Computed values

According to r²SCAN+U, the (011) surface of Mg2Co3O8 [P-1] (ending in O over O and MgCo) has a surface energy γ of 1.3 J/m^2.
According to DFT-r2SCAN, the (001) face of Ti₃CN₂ [Immm, #71] (TiN termination above TiC) has a surface energy γ of 2.9 J/m^2.
According to DFT-r2SCAN, the (11-22) face of Ca₆FeN₅ [P6₃/mcm, #193] (N (out of Ca₂N) termination above N, half a layer of Fe, Ca, 2 Ca, 2 Ca (out of Ca₂N) and N) has a surface energy γ of 1.1 J/m^2.
According to DFT-r2SCAN, the (111) face of EuGe₂ [Cmmm, #65] (Ge termination above Eu) has a surface energy γ of 0.6 J/m^2.
According to r²SCAN+U, the (010) surface of SrAg2NiF6 [P21/c] (ending in F over F and AgF) has a surface energy γ of 0.6 J/m^2.
At the DFT-r2SCAN level, the (101) surface of Sr2ZnO3 [Pnma] (ending in Zn over O) shows a surface energy γ of 1.1 J/m^2.
According to DFT-r2SCAN, the (10-10) surface of Sc3N2 [P-3m1] (ending in half a plane of Sc over ScN) has a surface energy γ of 2.2 J/m^2.
At the DFT-r2SCAN level, the (101) face of Gd₃RuO₇ [Cmcm, #63] (half a layer of O termination above O and O) shows a surface energy γ of 1.2 J/m^2.
At the DFT-r2SCAN level, the (111) surface of Gd2Ti2O7 [C2/m] (ending in O over GdO) shows a surface energy γ of 1.0 J/m^2.
According to r²SCAN+U+rVV10, the (10-17) face of BiI3-type FeCl₃ (Cl termination above Fe) has a surface energy γ of 0.2 J/m^2.
According to r²SCAN+U, the (010) surface of Na3Fe(CO3)(PO4) [P21/m] (ending in half a plane of Na over O) has a surface energy γ of 0.5 J/m^2.
According to DFT-r2SCAN, the (110) face of pinchite (Hg₅O₄Cl₂) (Cl termination above half a layer of Hg, 2 O, Hg and Hg₃O₂) has a surface energy γ of 0.4 J/m^2.
According to DFT-r2SCAN, the (100) face of TaSiAs [P4/nmm, #129] (half a layer of TaSiAs termination above TaSiAs) has a surface energy γ of 2.1 J/m^2.
According to r²SCAN+rVV10, the (20-1) surface of Ti2TeSe6 [C2/m] (ending in 3 Se over Ti2Te) has a surface energy γ of 0.1 J/m^2.
At the DFT-r2SCAN level, the (110) face of RbSm(CO₃)₂ [C2/c, #15] (O termination above Rb) shows a surface energy γ of 0.5 J/m^2.
At the DFT-r2SCAN level, the (011) surface of NaNb3O8 [Ibam] (ending in O over O) shows a surface energy γ of 0.9 J/m^2.
According to DFT-r2SCAN, the (10-10) surface of Hf6NiSb2 [P-62m] (ending in Hf over Sb) has a surface energy γ of 1.7 J/m^2.
According to DFT-r2SCAN, the (010) face of PbZrO₃ [Amm2, #38] (O termination above PbZrO) has a surface energy γ of 1.1 J/m^2.
According to r²SCAN+U, the (001) face of Co(BF₄)F [C2/c, #15] (half a layer of Co termination above F) has a surface energy γ of 0.4 J/m^2.
At the DFT-r2SCAN level, the (10-1) face of CuNbTe₂ [P2₁/m, #11] (2 Te termination above Nb) shows a surface energy γ of 0.2 J/m^2.
At the DFT-r2SCAN level, the (001) surface of Ta2S [Pbcm] (ending in half a plane of S over Ta) shows a surface energy γ of 0.7 J/m^2.
According to DFT-r2SCAN, the (10-11) face of Ti₄CrC₅ [R-3m, #166] (half a layer of Ti termination above half a layer of C, Ti, C, half a layer of Ti and C) has a surface energy γ of 3.3 J/m^2.
According to DFT-r2SCAN, the (201) face of antiperovskite SrPt₃P (P termination above Pt) has a surface energy γ of 0.9 J/m^2.
According to r²SCAN+U, the (010) face of BaMnP₂O₇ [P2₁/c, #14] (P termination above O) has a surface energy γ of 0.8 J/m^2.
At the r²SCAN+rVV10 level, the (10-1) surface of NdSBr [P21/c] (ending in Br over Nd) shows a surface energy γ of 0.6 J/m^2.
At the DFT-r2SCAN level, the (01-12) face of CoNiSi₄ [R-3m, #166] (2 Si termination above CoNi) shows a surface energy γ of 1.5 J/m^2.
At the DFT-r2SCAN level, the (001) face of InTa₃O₉ [P2₁/m, #11] (2 O termination above In) shows a surface energy γ of 1.1 J/m^2.
At the DFT-r2SCAN level, the (10-11) face of Sc₁₀Ge₆C [P-31m, #162] (Ge termination above Sc and Sc) shows a surface energy γ of 1.5 J/m^2.
According to DFT-r2SCAN, the (100) face of A15 Mo₃Ge (half a layer of Mo termination above Mo₂Ge) has a surface energy γ of 2.5 J/m^2.
At the r²SCAN+U level, the (011) face of NiIn(BO₃)₂ [P-1, #2] (O termination above O and NiInB₂O₂) shows a surface energy γ of 0.7 J/m^2.
According to DFT-r2SCAN, the (001) face of ZrSi₂ [Fddd, #70] (ZrSi₂ termination above ZrSi₂) has a surface energy γ of 1.7 J/m^2.
At the DFT-r2SCAN level, the (112) surface of ZnSO4 [Cmcm] (ending in O over O and O) shows a surface energy γ of 0.4 J/m^2.